Formula  Symmetry  Theory  Remark  E_mix (ref. CaAgPb2 and CaAuPb2, both P4/nmm) [meV atom⁻¹]
tetragonal Pb4AuAgCa2  P-4m2, tetragonal  LDA  doubtful: it includes the strain energy of another functional's geometry  -3.540